Calculated properties

[r²SCAN+D3(BJ)] BaAg2Al (space group R-3m), (11-20) surface, 11.4 Å film: electronic DOS in a window of about ±0.2 eV centered on the Fermi energy = 0.726 states/eV per atom
[PBEsol] B1 CeSb(110) slab, thickness t = 11.1 Å: electronic DOS in a window of about ±0.2 eV centered on the Fermi energy = 4.487 states/eV per atom, spin polarization P close to the Fermi level = 88.56 %, maximum site-projected spin moment = 0.915 Bohr magnetons
[LDA] AgCaSr(110) slab (space group C2/m, No. 12), thickness t = 8.1 Å: electronic DOS in a window of about ±0.2 eV centered on the Fermi energy = 0.662 states/eV per atom
[r²SCAN] CrAuTe2(11-20) slab (space group R-3m, No. 166), thickness t = 5.9 Å: electronic DOS in a window of about ±0.2 eV centered on the Fermi energy = 0.291 states/eV per atom, spin polarization P close to the Fermi level = 91.99 %, maximum site-projected spin moment = 3.582 Bohr magnetons
[PBEsol] WTa5(010) slab (space group Cmmm, No. 65), thickness t = 13.9 Å: electronic DOS in a window of about ±0.2 eV centered on the Fermi energy = 1.205 states/eV per atom
[r²SCAN] Sc4C2F(11-20) slab (space group R-3m, No. 166), thickness t = 4.9 Å: electronic DOS in a window of about ±0.2 eV centered on the Fermi energy = 0.641 states/eV per atom
[r²SCAN] Al4Pd3Mn(110) slab (space group P4/mmm, No. 123), thickness t = 10.5 Å: electronic DOS in a window of about ±0.2 eV centered on the Fermi energy = 0.423 states/eV per atom, spin polarization P close to the Fermi level = -19.22 %, maximum site-projected spin moment = 3.966 Bohr magnetons
[HSE06] CuAu2Y3Mg3 (space group P-62m, No. 189): electronic DOS in a window of about ±0.2 eV centered on the Fermi energy = 0.627 states/eV per atom